First-principles data

the gas-phase dissociation GaCl(AsH3) → GaCl + AsH3 / CCSD(T)//ωB97X-D3(BJ) (remark: not checked against measurements) / BDE(0 K) 0.08 eV
reaction IrO₂Br₂(g) → IrOBr₂(g) + O(g) / PBE0-D3(BJ)//ωB97X-D3(BJ) (remark: not checked against measurements) / BDE(0 K) 3.20 eV
gas-phase dissociation Al(CH2Ph)Cl2 → AlCl2 + CH2Ph / r2SCAN-D4//ωB97X-D3(BJ) (remark: not checked against measurements) / BDE(0 K) 2.71 eV
reaction PH₂I(g) → PHI(g) + H(g) / ωB97M-V//ωB97X-D3(BJ) (remark: not checked against measurements) / BDE(0 K) 3.28 eV
gas-phase dissociation InMe2(StBu) → InMe(StBu) + CH3 / r2SCAN-D4//ωB97X-D3(BJ) (remark: not checked against measurements) / BDE(0 K) 2.36 eV
gas-phase dissociation SnEt2 → SnEt + C2H5 / B2GP-PLYP-D3(BJ)//ωB97X-D3(BJ) (remark: not checked against measurements) / BDE(0 K) 2.13 eV
reaction TiClBr₂(g) → TiClBr(g) + Br(g) / PBE0-D3(BJ)//ωB97X-D3(BJ) (remark: not checked against measurements) / BDE(0 K) 3.79 eV
gas-phase dissociation AlPhCl2 → AlCl2 + Ph / B2GP-PLYP-D3(BJ)//ωB97X-D3(BJ) (remark: not checked against measurements) / BDE(0 K) 4.08 eV
reaction ZnCl(NC₄H₈)(g) → Zn(NC₄H₈)(g) + Cl(g), ligand: pyrrolidino / r2SCAN-D4//ωB97X-D3(BJ) (remark: not checked against measurements) / BDE(0 K) 4.50 eV
the gas-phase dissociation Ni(CO)2(NMe3) → Ni(CO)2 + NMe3 / ωB97M-V//ωB97X-D3(BJ) (remark: not checked against measurements) / BDE(0 K) 0.98 eV
the gas-phase dissociation RhClBr2 → RhClBr + Br / PBE0-D3(BJ)//ωB97X-D3(BJ) (remark: not checked against measurements; a ground state's spin is unsure) / BDE(0 K) 1.66 eV
the gas-phase dissociation Ga(iPr)2 → Ga(iPr) + iPr / CCSD(T)//ωB97X-D3(BJ) (remark: not checked against measurements) / BDE(0 K) 1.11 eV
gas-phase dissociation Si(CH2Ph)Cl3 → SiCl3 + CH2Ph / r2SCAN-D4//ωB97X-D3(BJ) (remark: not checked against measurements) / BDE(0 K) 3.09 eV
reaction RuClBr₃(g) → RuClBr₂(g) + Br(g) / B2GP-PLYP-D3(BJ)//ωB97X-D3(BJ) (remark: not checked against measurements) / BDE(0 K) 2.35 eV
the gas-phase dissociation MnBr(CO)2 → MnBr(CO) + CO / r2SCAN-D4//ωB97X-D3(BJ) (remark: not checked against measurements) / BDE(0 K) 0.88 eV
gas-phase dissociation SMe → H2CS + H, parent molecule: methanethiyl radical / CCSD(T)//ωB97X-D3(BJ) (remark: not checked against measurements) / BDE(0 K) 2.17 eV